First-principles data

With RPBE, we obtain for the Ru₂Er₃Ge₃(010) surface in Cmcm an adsorption energy of whole N2 in RPBE of -0.49 eV.